Calculated properties

gaseous Mo(CO)(PF3), name: carbonyl(trifluorophosphine)molybdenum; r2SCAN-D4//ωB97X-D3(BJ) (remark: not checked against measurements); anion vertical detachment energy: 1.78 eV
SiH3SiH2 adsorbed on Si-terminated TiSi(210) (axes b < c < a); r2SCAN+rVV10//rev-vdW-DF2 (remark: the same calculation in rev-vdW-DF2 missed its lab check); E<sub>form</sub> using SiH<sub>4</sub> gas and H<sub>2</sub> gas as references: -1.95 eV
reaction Ru(Me-amd)2* → Ru(Me-amd)* + Me-amd* on Ru(10-11), Me-amd: N,N'-dimethylacetamidinate; optB88-vdW//rev-vdW-DF2 (remark: the same calculation in rev-vdW-DF2 missed its lab check; a much lower path may exist; DFT didn't follow the whole path); barrier height from the adsorbed reactant to the transition state: 1.58 eV
α-quartz SiO<sub>2</sub>, interstitial vanadium atom, at the energy minimum of the migration path; DFT (PBEsol) (remark: not checked against measurements); relaxation volume for q = +2, E<sub>F</sub> at the VBM: 4.4 Å^3; relaxation volume for q = +2, E<sub>F</sub> at the CBM: 29.4 Å^3
bare alpha-Al<sub>2</sub>O<sub>3</sub> (0001), C atom (bonded to 2 C and N) of intact adsorbed aniline, surface coverage 0.73 nm⁻²; HSE06 ΔSCF on r2SCAN+rVV10 geometries; E<sub>B</sub>(C 1s) (adsorbate-free surface E<sub>vac</sub> = 0, calibrated to one experimental line): 292.06 eV
non-crystalline In–Ga–Zn oxide with [In]:[Ga]:[Zn] = 1:2:1, O atom (neighbours Ga at 1.85 Å (which has 4 O), Ga at 1.89 Å (4 O), Ga at 1.91 Å (5 O)), quenched structure 1, no defects, broadening of 1 eV, energy axis shifted so the ZnO peak matches experiment; LAK with a full core hole on r2SCAN geometries (remark: not checked against measurements; a learned potential made the glass); maximum cross-section σ<sub>max</sub> of the 1st of 2 O K-edge absorption peaks: 1.04 Mb; O K-edge XANES peak height (absolute cross section, 2nd of 2 peaks): 1.19 Mb
gaseous bis(tert-butylimido)bis(dimethylamido)tungsten (W(NtBu)2(NMe2)2), C atom (bonded to 3 H and C; one of 6 alike), isolated molecular species; PBEsol ΔSCF on r2SCAN+rVV10 geometries (remark: its lab check passed, but lacked some of these elements); C 1s binding energy (referenced to the vacuum level, calibrated to one measured line): 289.88 eV; ΔE<sub>B</sub>(C 1s) relative to C bound to 4 H in CH<sub>4</sub>(g): -0.96 eV
CH<sub>2</sub>NH* decomposition to CH<sub>2</sub>N* + H* over Mo/N-terminated β-Mo<sub>2</sub>N(001); optB88-vdW//rev-vdW-DF2 (remark: the same calculation in rev-vdW-DF2 missed its lab check); barrier height from the adsorbed reactant to the transition state: 1.26 eV; apparent activation barrier, referenced to the gas-phase reactant: -1.19 eV
SiCl4 adsorbed on GaN(0001), with H on three in four of the top Ga atoms, coverage 0.95 per nm², intact; rev-vdW-DF2//r2SCAN+rVV10 (remark: not checked against measurements; the slab has an unscreened polarization field; at best metastable, as a reacted form is lower in r2SCAN+rVV10; a bond of the surface opens); energy of adsorption, negative when adsorption is favorable: -0.59 eV
interstitial Ge solute atom in hydrogen-containing amorphous silicon nitride (SiN:H, 20% H), charge state q = +4, lowest-energy site per supercell, averaged over supercells; r2SCAN meta-GGA (remark: this method missed its lab check; the glass is a bond-switching model; the guest binds to a flaw of the glass in some cells); nearest-neighbor distance of Ge: 1.79 angstrom
the aqueous cleavage of the Si-N bond of Si(OH)3-NHBH2 (a cluster model of SiBN) by OH⁻, 3 further explicit waters, etchant at 1 mol/L, associative path; DLPNO-CCSD(T)/CBS//B3LYP-D4 plus ωB97M-V/SMD solvation (remark: this method missed its lab check); G(reactant complex) − G(separated reactants) at 25 °C: -13.7 kJ mol⁻¹; Gibbs free energy change at 25 °C from the separated reactants to transition state 1 (Si-O bond-forming step): 45.6 kJ mol⁻¹; free energy of the adduct intermediate relative to the isolated reactants at 25 °C: 11.9 kJ mol⁻¹; ΔG(TS2, Si–N cleavage + H transfer) vs. separated reactants at 25 °C: 55.0 kJ mol⁻¹; Gibbs free energy of the product complex relative to the separated reactants at 25 °C: -56.4 kJ mol⁻¹
amorphous InGaZnO<sub>4</sub> quenched at 270 K/ps, O atom (bonded to 1 In, 2 Ga and 1 Zn at 1.87 to 2.23 Å), defect-free quenched configuration #5; r2SCAN with semicore states (remark: such values missed their lab check; a learned potential made the glass); ¹⁷O NMR quadrupolar coupling parameter C_Q: 2.89 MHz
dissociation of gas-phase SiHFBr<sub>2</sub>⁺ into SiHFBr⁺ and Br; ωB97M-V//ωB97X-D3(BJ) (remark: not checked against measurements); dissociation energy at 0 K: 1.29 eV
P + Ir system (two neutral atoms in free space), lowest-energy state found, μ > 0 for Ir(δ+) polarity; scalar-relativistic r2SCAN; dipole moment at a separation of 0.25 Å: -3.28 D; dipole moment at a separation of 0.3 Å: -4.17 D; dipole moment at a separation of 0.35 Å: -3.25 D; dipole moment at a separation of 0.4 Å: -3.02 D; dipole moment at a separation of 0.45 Å: -2.37 D; dipole moment at a separation of 0.5 Å: -1.86 D
the gas-phase dissociative ionization e⁻ + ZrEtCl → ZrCl⁺ + C2H5 + 2 e⁻; r2SCAN-D4//ωB97X-D3(BJ) (remark: not checked against measurements; a ground state's spin is unsure); 0 K thermochemical threshold energy: 9.44 eV
electron-impact ion-pair formation from gas-phase Si<sub>2</sub>H<sub>5</sub>Cl giving rearranged SiH<sub>2</sub>ClSiH<sub>2</sub>⁺ and H⁻, parent molecule: chlorodisilane; PBE0-D3(BJ)//ωB97X-D3(BJ) (remark: not checked against measurements); 0 K thermochemical threshold energy: 10.28 eV
amorphous HfAl2O5, one He atom, at one cell's bottleneck, in a ring of 4 Al and 4 O atoms, centred 1.26 Å from the nearest atom of the undisturbed glass, closest contact He to Al 1.84 Å; r2SCAN on r2SCAN+rVV10 geometries (remark: not checked against measurements; a learned potential made the glass; bonds of the glass change); overall permeation barrier along the optimal minimum-energy path (MEP) through the glass, referenced to the isolated gas species: 2.16 eV; energy barrier for diffusion along the easiest path through the glass (highest point minus lowest-energy site): 1.83 eV
gaseous LuBr2, name: lutetium dibromide; ωB97M-V without VV10//ωB97X-D3(BJ) (remark: not checked against measurements); electronic contribution to the mean static polarizability: 16.2 Å^3
BCl<sub>3</sub> over fluorinated β-Ga<sub>2</sub>O<sub>3</sub>(010) bearing F at 2.9 nm⁻² in terminal and 8.7 nm⁻² in bridging sites, undissociated, 0.73 molecules/nm²; HSE06-D3//r2SCAN+rVV10 (remark: not checked against measurements; the surface is metastable, as it has a lower form); energy of adsorption, negative when adsorption is favorable: -1.49 eV
an antiparallel bilayer of HfS2 in AbC AcB stacking, under a vertical pressure of 1 GPa, sites lettered from the bottom, anions in capitals; rev-vdW-DF2 (remark: not checked against measurements); calculated bandgap energy: 1.1 eV
gas-phase dissociation BiMe2⁺ → BiMe + CH3⁺; ωB97M-V//ωB97X-D3(BJ) (remark: not checked against measurements); dissociation energy at 0 K: 4.41 eV
Cu (space group Fm-3m), [1-10] step on the (110) surface, obtained from the unreconstructed stepped (9 9 -1) surface with single-layer steps and 16.1 Å terraces; LDA on rescaled PBEsol geometries (remark: the same calculation in r2SCAN+rVV10 missed its lab check; not converged with the slab's thickness or the k-mesh); E<sub>step</sub> per period along the step: 6 meV; ledge energy per unit length: 2.4 meV/Å
TiN(111), with a full layer of O in the places of the next N, and H on one O in three, C atom (in C5H14AlO; bonded to 3 H and C; one of 2 alike) of reacted AlMe2(OiPr) (turned into C5H14AlO (with H from the slab, on O)), coverage 1.08 per nm²; PBEsol ΔSCF on r2SCAN+rVV10 geometries (remark: not checked against measurements; an idealized termination; other products may be lower; the hole is probably overscreened in this small cell); core-level C 1s binding-energy shift (relative to C bonded to 3 H and C in gaseous AlMe2(OiPr), after adding the adsorbate-free surface's work function): -1.00 eV
Al<sub>7</sub>BN<sub>8</sub> (space group Cm), As<sub>i</sub>, ordered alloy; DD-RSH-CAM (remark: a lower state may be missing; this method missed its lab check on levels); E<sub>ZPL</sub> (hole capture, initial charge +1): 3.12 eV; Franck-Condon shift d<sub>FC</sub> for capture of a hole by a center of charge +1: 1.55 eV; mean phonon energy E<sub>ph</sub> for capture of a hole by the +1 charge state: 51 meV; classical hole capture barrier (q = +1): 0.40 eV; photoluminescence peak energy for radiative recombination of a valence-band hole with the defect in charge state +1: 1.57 eV; photoluminescence linewidth at 300 K for recombination of a valence-band hole with the defect in charge state +1: 0.76 eV